DFT results

With HSE06, we obtain for the (0 1 0) facet of La3FeAu in C2/m, no. 12 (5.7 Å thick layer) a magnetic moment per atom of 0.06 μB per atom.
Calculations on VPtSe3Te in Pm, no. 6 with HSE03 yield a magnetic moment per atom of 0.17 μB per atom.
Calculations on the (101) surface of Fe2Ni3Cu in P4/mmm (12.1 Å film) with HSE06 yield a magnetic moment per atom of 1.43 μB per atom.
Calculations on CaLaCo4As4 in P4/mmm, no. 123 with PBEsol+SOC yield a magnetic moment per atom of 0.27 μB per atom.
Calculations on a thin film exposing the (11-20) face of KIrF6 (potassium hexafluoroiridate(V)) (around 8 Å in thickness, indices relative to the ordered structure's axes) with HISS yield a magnetic moment per atom of 0.25 μB per atom.
With GGA-PBEsol, we obtain for Fe5NiIr5Ga in P1, no. 1 (remark: not the ground state) a magnetic moment per atom of 0.99 μB per atom.
Calculations on the (10-10) surface of Ni7Cu2 in P-62m (5.9 Å film) with r²SCAN yield a magnetic moment per atom of 0.59 μB per atom.
With GGA-PBEsol, we obtain for the (1 0 0) facet of Co2AgCu in I4/mmm, no. 139 (7.1 Å thick layer) a magnetic moment per atom of 0.91 μB per atom.